TiZn2Ga (space group P4/mmm) was studied in r2SCAN, where its ε$_{2}$ at 3 eV excluding the intraband (Drude) term equals 11 and its ε$_{2}$ at 5 eV excluding the intraband (Drude) term equals 19.

Within r2SCAN, Mg5In6Al (space group Immm) is found to have an ε$_{2}$ at 0.5 eV excluding the intraband (Drude) term of 94, an ε$_{2}$ at 0.75 eV excluding the intraband (Drude) term of 41, an ε$_{2}$ at 1 eV excluding the intraband (Drude) term of 43, an ε$_{2}$ at 1.25 eV excluding the intraband (Drude) term of 41, an ε$_{2}$ at 1.5 eV excluding the intraband (Drude) term of 32 and an ε$_{2}$ at 2 eV excluding the intraband (Drude) term of 23.

Within r²SCAN+rVV10, Y6CTe5 (space group C2/m) is found to have a ⟨q$_{Bader}$⟩(Y) of 1.65 e, a ⟨q$_{Bader}$⟩(C) of -2.57 e and a ⟨q$_{Bader}$⟩(Te) of -1.47 e.

Within r²SCAN+U, CrSb(SeO$_{3}$)$_{4}$ (space group #14) is found to have a compression modulus of 46 GPa.

ScMnGe (scandium manganese germanide) (space group #62) was studied in r2SCAN, where its shortest Mn–Ge bond length equals 2.56 angstrom and its shortest Sc–Ge bond length equals 2.81 angstrom.

the Ni-Pt compound Ni$_{3}$Pt$_{5}$ (space group #123) was studied in r2SCAN, where its log-log slope of magnetic moment versus volume equals 0.71 and its hydrostatic bulk modulus equals 241 GPa.

La$_{3}$Cu$_{4}$As$_{4}$O$_{2}$ (space group #139) was studied in r2SCAN, where its n(As 4s) per atom summed over filled states equals 1.6, its occupied As 4s band center relative to the Fermi level equals -11.17 eV, its n(As 4p) per atom summed over filled states equals 3.9, its occupied As 4p band center relative to the Fermi level equals -3.33 eV, its n(O 2p) per atom summed over filled states equals 4.7 and its occupied O 2p band center relative to the Fermi level equals -3.57 eV.

Within r2SCAN, the Sr-La-Mg-Ru compound SrLa$_{2}$MgRu (space group #123) is found to have a ⟨q$_{Bader}$⟩(Sr) of 0.92 e, a ⟨q$_{Bader}$⟩(La) of 0.68 e, a ⟨q$_{Bader}$⟩(Mg) of 0.80 e and a ⟨q$_{Bader}$⟩(Ru) of -2.94 e.

Within r²SCAN+rVV10 shifted to the HSE06 gap, PbIn$_{2}$I$_{2}$Cl$_{2}$ (space group #12) is found to have a computed optical absorption onset relative to E$_{g}$ of 0.15 eV, a lowest photon energy with direct absorption coefficient α$_{dir}$ ≥ 10 μm⁻¹ of 3.02 eV, a 589 nm absorption coefficient due to k-conserving transitions of 1.6 per μm and a η$_{max}$ of an ideal 0.5 μm thick solar cell (direct transitions only) of 19.7 %.

K2Ni3Se4 (space group Fmmm) was studied in HSE06, where its computed lowest direct bandgap equals 1.90 eV and its computed E$_{g}$^SOC equals 1.61 eV.

Within r2SCAN, Yb$_{5}$Si$_{3}$C (space group #193) is found to have a mass density of 8.28 g/cm3.

Within r2SCAN, ordered Hf$_{0.5}$Ti$_{0.5}$As (space group #164) is found to have an occupied As 4p band center relative to the Fermi level of -3.97 eV.